formula & symmetry & case & method & surface formation energy [J/m²] \\
\hline
(010) BaAg2SnTe4 surface & I222 & - & r²SCAN & 0.19 \\
(001) LuNiSi2 surface & Cmcm & no spin & r²SCAN & 1.52 \\